Computed values

DD-r2SCAN run on monoclinic HfO2, Te atom occupying an O lattice site, on the O site with 4 Hf neighbours at a mean 2.20 Å, net spin 1 μB at charge +5 and 0 μB at charge +4, in a metastable form at charge +5 (remark: it has rearranged away from the named sites; one charge is never the lowest (negative U); an unsure charge correction; the host also self-traps holes; such values missed their lab check) finished: vertical emission energy if radiative (hole capture at charge +4) = 0.17 eV, vertical photoionization energy (hole release from charge +5) = 2.30 eV